V_N near the interface of SiO2 and Si3N4, with SiO2 on top (at a depth of 3.1 Å in amorphous Si3N4 from interface 1, 3-fold coordinated by Si) was studied in r2SCAN meta-GGA (remark: one site in one model; shallow levels aren't counted), where its equilibrium charge state for E_F = E_VBM of a-Si3N4 equals 1 e and its q at E_F = E_CBM of amorphous Si3N4 equals -4 e.